DFT results

According to r2SCAN, a Ga atom (bonded to 4 O; 3.80 Å from the defect) at interstitial H (charge -1; as H on metal; nearest metals Ga at 1.8 Å, In at 2.0 Å, Zn at 2.3 Å, Ga at 2.9 Å and In at 3.2 Å) in am-InGaZnO4 (remark: such values missed their lab check; a learned potential made the glass; usually not the lowest form at this charge; includes a lasting rearrangement of the glass; the sign means little, as η is near 1) has a quadrupole coupling C_Q of ⁷¹Ga of 17.3 MHz and a field-gradient asymmetry η of 0.99.